Experimentally, Cu2ZnSiTe4 (I-42m) has a band gap of 1.47 eV (stannite, 300 K, direct).
Q: What does HSE06 hybrid DFT give for stannite Cu2ZnSiTe4?
A: The calculated electronic band gap is 1.0 eV.

Q: What does r2SCAN+rVV10 give for MgZr(BO3)2 (#148)?
A: The ΔE_f is -3.1 eV per atom.

Q: What does r2SCAN meta-GGA give for the (131) face of NbMo (#65)?
A: The work function is 3.9 eV.

Q: What does r2SCAN+rVV10 give for Sc8CoNi2 (#12)?
A: The density is 4.21 g cm⁻³, the energy relative to competing phases is 2 meV/atom, the E_coh is 4.64 eV per atom and the N(E_F) is 0.80 per eV per atom.

Q: What does r2SCAN meta-GGA give for Sc3Ge2 (P4/mbm)?
A: The density is 4.65 g cm⁻³, the energy relative to competing phases is 84 meV/atom, the E_coh is 4.81 eV per atom and the N(E_F) is 0.86 per eV per atom.

Task: estimate the r2SCAN meta-GGA result for the (11-23) surface of CePdSb (P63/mmc) (remark: perhaps lowered by a distortion).
Answer: E_surf 1.0 J/m2

Task: estimate the r2SCAN meta-GGA result for Hf3Zr2Ni2 (#12).
Answer: mean atomic volume 19 Å³ per atom

Task: estimate the r2SCAN+U result for NiTa2O6 (P-1).
Answer: incompressibility 96 GPa